rock-salt rubidium chloride, (001)-oriented surface, 6.5 Å slab
functional: GGA-PBEsol
mean distance to the nearest neighbour: 3.221 Å
distance between the film's outermost nuclei: 3.237 Å
shortest distance between two atoms: 3.221 Å

WMo$_3$S$_4$Se$_4$ in P3m1
functional: HSE06 hybrid DFT
calculated widest gap near the Fermi level: 0.742 eV
calculated gap between filled and empty levels: 0.742 eV

YBiO2Cl2, sheet
functional: HSE06@PBE
electron affinity: 2.66 eV

ScSnSe$_2$I in I$\bar{4}$m2, (100)-oriented surface, 6.8 Å slab
functional: BLYP
ionization potential: 4.92 eV

NbSiAs, (100)-cut slab, approx. thickness 10 Å, Ge instead of the outermost As
functional: GGA-PBE
work function: 4.54 eV

Be$_3$ZnS$_2$Te$_2$ in R3m, (11$\bar{2}$0)-oriented surface, 5.8 Å slab
functional: r2SCAN meta-GGA
electron affinity: 3.88 eV

Zr$_2$RuFeSe$_2$ in R3m, As substitutional on Se (next to 3 Fe, 1 Ru and 6 Zr), with 25% arsenic
functional: TPSS
calculated gap between filled and empty levels: 0.000 eV

Y$_2$CdP$_2$Br$_2$ in R3m, Se substitutional on Br (3-fold site), with 25% selenium
functional: r2SCAN meta-GGA
lattice constant a: 8.156 Å
lattice constant c: 20.92 Å
mean distance from the doped site to its 3 nearest neighbours: 2.856 Å
change in volume per atom: -2.492 %